{"compound": "NiAg3", "space_group": "P4/mmm, tetragonal", "method": "revPBE", "remark": "doubtful", "density of states within about 0.2 eV of the Fermi energy [states/eV per atom]": 0.549}
{"compound": "niobium monophosphide", "space_group": "Fm-3m, cubic", "method": "PW91", "density of states within about 0.2 eV of the Fermi energy [states/eV per atom]": 0.775, "mean Fermi velocity ⟨vF⟩ [10⁵ m/s]": 6.509}
{"compound": "Cd3Al2Sn3C2", "space_group": "P-6m2, hexagonal", "system": "at p = 3 GPa", "method": "GGA-PBEsol", "density of states within about 0.2 eV of the Fermi energy [states/eV per atom]": 0.387}
{"compound": "ScZrCo2In", "space_group": "Cmmm", "method": "GGA-PBE", "density of states within about 0.2 eV of the Fermi energy [states/eV per atom]": 1.087}
{"compound": "ordered NiP0.5As0.5", "space_group": "P-6m2, hexagonal", "method": "BLYP", "density of states within about 0.2 eV of the Fermi energy [states/eV per atom]": 0.585}
{"compound": "AgCu2Sn", "space_group": "Pmm2, orthorhombic", "method": "LDA", "remark": "doubtful", "density of states within about 0.2 eV of the Fermi energy [states/eV per atom]": 0.266}
{"compound": "K2AuMnF6", "space_group": "Fm-3m, cubic", "method": "GGA-PBE", "density of states within about 0.2 eV of the Fermi energy [states/eV per atom]": 0.145, "spin polarization around the Fermi energy [%]": 100, "maximum local spin moment [Bohr magnetons]": 3.710}
{"compound": "fluorite-type Al2Cu", "space_group": "Fm-3m, cubic", "method": "r²SCAN", "density of states within about 0.2 eV of the Fermi energy [states/eV per atom]": 0.270, "mean Fermi velocity ⟨vF⟩ [10⁵ m/s]": 11.90}
{"compound": "distrontium nitride", "space_group": "R-3m, rhombohedral", "method": "r2SCAN+D3(BJ)", "density of states within about 0.2 eV of the Fermi energy [states/eV per atom]": 0.294, "mean Fermi velocity ⟨vF⟩ [10⁵ m/s]": 5.061}
{"compound": "Hf2Zr3CN4", "space_group": "I4mm, tetragonal", "system": "uniaxial strain ∥ [110]: -1%", "method": "revTPSS", "density of states within about 0.2 eV of the Fermi energy [states/eV per atom]": 0.301}
{"compound": "ordered GaSb0.75P0.25", "space_group": "P-43m, cubic", "method": "PBE+D3(BJ)", "remark": "doubtful", "density of states within about 0.2 eV of the Fermi energy [states/eV per atom]": 0.018}
{"compound": "ordered In0.5Ga0.5As0.5Sb0.5", "space_group": "P3m1, trigonal", "system": "(0001) plane strained biaxially by +1%", "method": "r²SCAN", "density of states within about 0.2 eV of the Fermi energy [states/eV per atom]": 0.091}
{"compound": "SnTiC2", "space_group": "R-3m, rhombohedral", "method": "r²SCAN", "density of states within about 0.2 eV of the Fermi energy [states/eV per atom]": 0.170, "mean Fermi velocity ⟨vF⟩ [10⁵ m/s]": 5.034}
{"compound": "niobium(IV) selenide", "system": "freestanding sheet, uniaxial strain εyy = -2.4%, y in-plane and ⊥ shortest lattice vector", "method": "revPBE", "density of states within about 0.2 eV of the Fermi energy [states/eV per atom]": 0.904, "strain energy per atom [meV atom⁻¹]": 4.846, "in-plane uniaxial stress (+ tensile, − compressive) [N/m]": -1.793}
{"compound": "nickel monosilicide", "space_group": "Pmmn, orthorhombic", "system": "at p = 8 GPa", "method": "GGA-PBE", "density of states within about 0.2 eV of the Fermi energy [states/eV per atom]": 0.274, "mean Fermi velocity ⟨vF⟩ [10⁵ m/s]": 5.923}
{"compound": "MoFe", "space_group": "Cmme", "system": "+2% uniaxial strain along [100], other dimensions held", "method": "GGA-PBEsol", "density of states within about 0.2 eV of the Fermi energy [states/eV per atom]": 0.760, "spin polarization around the Fermi energy [%]": -2.02, "maximum local spin moment [Bohr magnetons]": 2.250, "strain energy per atom [meV atom⁻¹]": 5.443, "uniaxial normal stress (compression negative) [GPa]": 6.824}